Simulation summary

According to ωB97M-V//ωB97X-D3(BJ), gaseous In(NEtMe)2⁻ (anion of: bis(ethylmethylamido)indium) has a multiplicity of the most stable spin state of 1.